| crystal | space group | system | theory | remark | result |
|---|---|---|---|---|---|
| formation of CH3CH(CH3)CH3* and RuF4* from Ru(CH3CH(CH2)CH3)F4* and H* on the Al/Ru-terminated (110) facet of RuAl | - | - | r2SCAN+rVV10//rev-vdW-DF2 | this method puts whole depositions too far uphill; the energy of spin polarization is rev-vdW-DF2's; the slab's lower magnetic state isn't used | reaction energy relative to isolated adsorbed species, without coadsorbate interactions -0.19 eV |
| gaseous BOF | - | name: fluorooxoboron | binary-encounter-Bethe (BEB) theory on G0W0 levels//ωB97X-D3(BJ) | not checked against measurements | electron-impact ionisation rate coefficient for Maxwellian electrons at kT = 2 eV 1.9e-17 m³/s; electron-impact ionisation rate coefficient for Maxwellian electrons at kT = 3 eV 2.7e-16 m³/s; electron-impact ionisation rate coefficient for Maxwellian electrons at kT = 5 eV 2.7e-15 m³/s; electron-impact ionisation rate coefficient for Maxwellian electrons at kT = 10 eV 1.9e-14 m³/s |
| bare (100) surface of TiC | - | ordered monolayer of the amine C12H27N (R-NH2 → RNH2*, R = dodecyl), 2-molecule cell, 4.29 molecules/nm² | optB88-vdW on rev-vdW-DF2 geometries | not checked against measurements | ΔE_rxn per molecule (vs uncoated surface + gas, negative if favourable) -2.17 eV |
| SiO2/4H-SiC structure (polar faces) after nitridation | - | C atom (bonded to 4 Si at 1.78 to 1.87 Å; 2.7 Å from the defect's centre; 1.6 Å into the 4H-SiC from the interface at the Si face (0001) of 4H-SiC) at interstitial H (charge +1; 1.1 Å into the amorphous SiO2 from the interface at the Si face (0001) of 4H-SiC) in a stack | HSE06 ΔSCF | atoms' shifts narrowly missed their lab check; one small model of the interface | C 1s CLS vs. the mean BE inside defect-free 4H-SiC 0.29 eV |
| hydroxylated rutile SnO2(110), with 4.7 terminal OH and 4.7 bridging OH per nm² | - | ordered monolayer of the silanetriol C6H8O3Si (O-H* + R-Si(OH)3 → O-Si(OH)2R* + H2O, R = phenyl), 2-molecule cell, 3.11 molecules/nm² | optB88-vdW on rev-vdW-DF2 geometries | not checked against measurements; sensitive to the slab's thickness; the silanes aren't cross-linked; includes a rearrangement of the surface | ΔE_rxn per molecule (vs uncoated surface + gas, negative if favourable) -0.95 eV |
| bilayer of GaSe-type Ga2SeTe (Te-Ga-Ga-Se from the bottom) on SnSe2 in AbC BccB stacking | - | stacking listed bottom to top, anions in uppercase, layers strained to a common in-plane lattice constant | rev-vdW-DF2 | not checked against measurements; rough, as the gap is nearly or fully closed; sensitive to the choice of valence shells | energy relative to AbC AbbA stacking 8.55 meV per unit cell; spacing of the atomic planes bounding the van der Waals gap 3.210 Å |
| the gas-phase protolysis WH2Cp2 + CH3SH → WH(CH3S)Cp2 + H2 | - | - | ωB97M-V//ωB97X-D3(BJ) | this method missed its lab check on activation energies | enthalpy of the singlet transition state relative to the separated reactants at 298 K 207.1 kJ/mol |
| amorphous In-Ga-Zn oxide (In:Ga:Zn = 2:1:3) | - | O atom (neighbours Zn at 1.98 Å (which has 4 O), Ga at 2.05 Å (4 O), In at 2.12 Å (6 O), Zn at 2.13 Å (5 O); 2.41 Å from the defect) at interstitial H (charge -1; as H on metal; nearest metals Ga at 1.6 Å, In at 1.9 Å, Zn at 2.7 Å, Zn at 3.0 Å and Ga at 3.2 Å) | HSE06 on r2SCAN geometries | such values missed their lab check; a learned potential made the glass; usually not the lowest form at this charge | nuclear quadrupole coupling constant C_Q of ¹⁷O 4.17 MHz; asymmetry parameter η of the electric field gradient tensor 0.33 |
| Si–N scission by OH⁻(aq) at SiF2-NH in cyclo-SiF2NH(SiH2NH)3 (Si3N4 cluster model) | - | associative attack at 1 molar etchant, with 3 more water molecules included explicitly | ωB97M-V/SMD//B3LYP-D4 | this method missed its lab check; ωB97M-V's Si-N barriers are far below those from measured etch rates | gas-phase ΔE_el part of the activation Gibbs energy at 25 °C 94.6 kJ/mol; solvation contribution to the Gibbs free energy of activation (implicit solvent, 25 °C) -15.5 kJ/mol; zero-point component ΔE_ZPE of the Gibbs activation energy at 25 °C -13.2 kJ/mol; thermal enthalpy contribution to the Gibbs free energy of activation at 25 °C 2.1 kJ/mol; ΔG‡ − ΔH‡ at 25 °C (entropic term, −TΔS‡) -7.7 kJ/mol |
| θ-aluminium oxide | #12 | magnesium–silicon defect pair (Mg(Al)–Si(Al)), charge 0, C1 symmetry, local vibrational mode: the only one, mainly a stretch of O-Si | PBEsol at r2SCAN's lattice | its lab check passed, but had no case like this; may lie within the host's longitudinal optical band | ν_harm 980 cm^-1 |
| the aqueous cleavage of the Si-N bond of SiF3-NHSiH3 (a cluster model of silicon nitride) by HF2⁻ | - | 4 further explicit waters, etchant at 1 mol/L, an alternative to the lowest path found, associative path | PBE0-D3(BJ)/SMD//B3LYP-D4 | this method missed its lab check; ωB97M-V's Si-N barriers are far below those from measured etch rates | activation free energy at 25 °C (largest rise from the reactants or any earlier minimum) 36.6 kJ/mol |
| IrAl(001)/PbZr0.5Ti0.5O3(001)/IrAl(001) capacitor (P4mm film, Ir-terminated electrodes) under short-circuit boundary conditions | - | 17 cation planes thick, ending in PbO, ordered alloy, CsCl-type IrAl strained to fit the film, abrupt single-domain model | PBEsol on r2SCAN+rVV10 geometries | the same calculation in HSE06 missed its lab check; the electrode is strained by up to 5.7% | conduction-band offset from the electrode Fermi level (P away from the interface) 1.00 eV; electron barrier height for polarization directed toward the interface 1.05 eV; hole injection barrier at the electrode from which the polarization points away 1.38 eV; hole Schottky barrier height with polarization pointing toward the interface 1.33 eV |